Simulation summary

We ran r2SCAN+rVV10 on ordered CdSe<sub>0.75</sub>S<sub>0.25</sub> (space group Pmn2<sub>1</sub>, #31) and found that its average self-force constant of Cd is 91 N/m, its average self-force constant of Se is 119 N/m and its average self-force constant of S is 124 N/m.